We ran r2SCAN+rVV10 with HSE06 band edges on tetragonal cadmium tin arsenide (101) with a rutile iridium oxide (100) overlayer (remark: this method failed a lab check: a barrier's change between two metals on one substrate) and found that its electron barrier is 0.12 eV and its hole barrier is 0.08 eV.
When the tungsten(110)–aluminum fluoride (01−12) interface is calculated with r2SCAN+rVV10 with HSE06 band edges, the electron barrier is 2.33 eV.
When TiIr3 on ZnO(0001) is calculated with r2SCAN with HSE06 band edges (remark: this method failed its lab check), the electron barrier is -0.46 eV and the hole barrier is 2.95 eV.
We ran r2SCAN with HSE06 band edges on ErSi on Si(001), with segregated S (remark: this method failed its lab check; 4f levels left out) and found that its electron barrier is 0.29 eV and its hole barrier is 0.82 eV.
We ran r2SCAN with HSE06 band edges on the Ti2Pd/SiGe(110) interface (remark: this method failed its lab check) and found that its electron barrier is 0.61 eV and its hole barrier is 0.43 eV.
We ran r2SCAN with HSE06 band edges on the niobium/beryllium telluride (001) interface (remark: this method failed a lab check: a barrier's change between two contacts on one III–V crystal; this method failed a lab check: a barrier's change between two nitrides or other such compounds on Si or Ge) and found that its electron barrier is 1.90 eV and its hole barrier is 0.51 eV.
We ran r2SCAN with HSE06 band edges on the tantalum disilicide/silicon(100) interface, with interfacial Er (remark: this method failed its lab check; 4f levels left out) and found that its electron barrier is 0.47 eV and its hole barrier is 0.65 eV.
We ran r2SCAN+rVV10 with HSE06 band edges on P63/mmc Ti(10-10) on P-3m1 CaZn2As2(10-11) (remark: this method failed a lab check: a barrier's change between two metals on one substrate) and found that its electron barrier is 0.73 eV and its hole barrier is 0.48 eV.
When the Er3Si5/silicon(100) interface, with interfacial P is calculated with r2SCAN with HSE06 band edges (remark: this method failed its lab check; 4f levels left out), the electron barrier is 0.19 eV and the hole barrier is 0.93 eV.
We ran r2SCAN with HSE06 band edges on the tungsten diboride/InGaP2(110) interface (remark: this method failed its lab check) and found that its electron barrier is 0.53 eV and its hole barrier is 1.21 eV.
When the silver(111)–gallium phosphate (01−12) interface is calculated with r2SCAN+rVV10 with HSE06 band edges, the electron barrier is 2.53 eV.
When the Pt2Sn3/α-Ga2O3(0001) interface is calculated with r2SCAN with HSE06 band edges (remark: this method failed its lab check), the electron barrier is 0.63 eV and the hole barrier is 3.99 eV.
When a Nb0.6Sc0.4O2.1/4H-SiC gate stack is calculated with r2SCAN with hybrid band edges (remark: a learned potential made the glass; this method failed a lab check: barrier for electrons), the electron barrier is -0.208 eV.
We ran r2SCAN with HSE06 band edges on the VPd2/silicon(110) interface (remark: this method failed its lab check) and found that its electron barrier is 0.63 eV and its hole barrier is 0.49 eV.
We ran r2SCAN with HSE06 band edges on NbGa3 on 3C-SiC(001) (remark: this method failed its lab check) and found that its electron barrier is 0.43 eV and its hole barrier is 1.79 eV.
We ran r2SCAN with HSE06 band edges on the Rh2Ge/gallium arsenide (110) interface (remark: this method failed a lab check: a barrier's change between two contacts on one III–V crystal; this method failed a lab check: a barrier's change between two nitrides or other such compounds on Si or Ge) and found that its electron barrier is 0.57 eV and its hole barrier is 0.66 eV.
When the platinum(111)–diamond-type carbon(001) interface is calculated with r2SCAN+rVV10 with HSE06 band edges, the electron barrier is 4.50 eV.
We ran r2SCAN+rVV10 with HSE06 band edges on the copper(001)–Ti-terminated lead titanate (100) interface and found that its electron barrier is 0.55 eV.
When the aluminum(111)–zinc oxide (10−10) interface is calculated with r2SCAN+rVV10 with HSE06 band edges, the electron barrier is -0.36 eV. In experiments on Al on ZnO, the Schottky barrier for electrons is 0 eV (single crystal, nonpolar face, vacuum-cleaved).
When the La3In/cadmium selenide (000-1) interface is calculated with r2SCAN with HSE06 band edges (remark: this method failed its lab check), the electron barrier is -0.37 eV and the hole barrier is 1.79 eV.
We ran r2SCAN with HSE06 band edges on Pd3B on c-BN(110) (remark: this method failed its lab check) and found that its electron barrier is 2.51 eV and its hole barrier is 3.27 eV.
We ran r2SCAN+rVV10 with HSE06 band edges on Ru(0001) on MgWO4(010) (wolframite structure) and found that its electron barrier is 0.66 eV.
When the Zr5Si3/silicon(100) interface, with interfacial Cl is calculated with r2SCAN with HSE06 band edges (remark: this method failed its lab check), the electron barrier is 0.31 eV and the hole barrier is 0.81 eV.
We ran r2SCAN+rVV10 with HSE06 band edges on tetragonal tribarium silicate (112) with a fcc silver(111) overlayer (remark: this method failed a lab check: a barrier's change between two metals on one substrate) and found that its electron barrier is 4.27 eV and its hole barrier is 0.67 eV.
We ran r2SCAN with HSE06 band edges on the α-FeSi2/silicon(100) interface, with interfacial Al (remark: this method failed its lab check) and found that its electron barrier is 0.61 eV and its hole barrier is 0.51 eV.
We ran r2SCAN+rVV10 with HSE06 band edges on Tl(0001) on Pb-ended PbTiO3(100) (tetragonal perovskite structure) and found that its electron barrier is 1.01 eV.
We ran r2SCAN with HSE06 band edges on the ZrNi2Si2/gallium nitride (0001) interface (remark: this method failed its lab check) and found that its electron barrier is 0.57 eV and its hole barrier is 2.59 eV.
When the Mo3Ge/gallium arsenide (100) interface is calculated with r2SCAN with HSE06 band edges (remark: this method failed its lab check), the electron barrier is 0.62 eV and the hole barrier is 0.61 eV.
When the CaGe/SiGe(110) interface is calculated with r2SCAN with HSE06 band edges, the electron barrier is 0.68 eV and the hole barrier is 0.35 eV.
When the nickel disilicide/4H-SiC(000-1) interface is calculated with r2SCAN with HSE06 band edges (remark: this method failed its lab check), the electron barrier is 1.27 eV and the hole barrier is 1.87 eV. Experiment gives NiSi2 on SiC (6H) a Schottky barrier for electrons of 0.4 eV (300 K, n-type, I-V).
When Sn(100) on MgAl2O4(001) (spinel structure) is calculated with r2SCAN+rVV10 with HSE06 band edges, the electron barrier is 3.40 eV.
We ran r2SCAN+rVV10 with HSE06 band edges on monolayer MoSi2N4 on NbSe2 (remark: this method failed a lab check: a barrier's change between two contacts, against spectra) and found that its electron barrier is 1.92 eV and its hole barrier is 0.457 eV.